crystal & system & functional & remark & minimum nonbonded N(ads)···F(surf) distance [Å] \\
\hline
atomic N adsorbed on fluorinated rutile GeO2(110) with 5.6 terminal and 5.6 bridging F per nm² & surface coverage 0.93 /nm² & r²SCAN+rVV10 & at best metastable, as a reacted form is lower in r2SCAN+rVV10 & 3.06 \\